compound & case & method & remark & result \\
\hline
a free-standing (101) film of 10 cation layers cut from polar orthorhombic (Pca21) HfO2 & polar axis c, bare & r2SCAN+rVV10 & not checked against measurements; it may have no barrier to the lower form; only metastable & mean Bader charge of the cations in cation layer 1 from the face the polarization points toward 2.56 e; mean Bader charge of the cations in cation layer 2 from the face the polarization points toward 2.64 e; mean Bader charge of the cations in cation layer 3 from the face the polarization points toward 2.65 e; mean Bader charge of the cations in cation layer 4 from the face the polarization points toward 2.66 e; mean Bader charge of the cations in cation layer 5 from the face the polarization points toward 2.66 e; mean Bader charge of the cations in cation layer 6 from the face the polarization points toward 2.66 e \\
freestanding (100)-oriented Hf$_{0.5}$Zr$_{0.5}$O$_2$ thin film 4 cation layers thick, cut from the ferroelectric orthorhombic Pca2_1 phase & polar c axis, alternating Hf and Zr planes, relaxed in-plane lattice parameters, as-cut areas used, clean surfaces labeled by the as-cut polarization & r2SCAN+rVV10 & not checked against measurements; the film left that phase as it relaxed, and what it became depends on the search & mean Bader charge of the cations in cation layer 1 from the face the polarization points toward 2.61 e; mean Bader charge of the cations in cation layer 2 from the face the polarization points toward 2.65 e; mean Bader charge of the cations in cation layer 3 from the face the polarization points toward 2.65 e; mean Bader charge of the cations in cation layer 4 from the face the polarization points toward 2.61 e \\
a free-standing (110) film of 8 cation layers cut from polar orthorhombic (Pca21) ZrO2 & polar axis c, with 3 H2O taken up on each face per 37 Å² cell & r2SCAN+rVV10 & not checked against measurements & ⟨q$_{Bader}$⟩ of cations in cation layer 1 (surface layer = 1, average of both faces) 2.70 e; ⟨q$_{Bader}$⟩ of cations in cation layer 2 (surface layer = 1, average of both faces) 2.68 e; ⟨q$_{Bader}$⟩ of cations in cation layer 3 (surface layer = 1, average of both faces) 2.68 e; ⟨q$_{Bader}$⟩ of cations in cation layer 4 (surface layer = 1, average of both faces) 2.68 e \\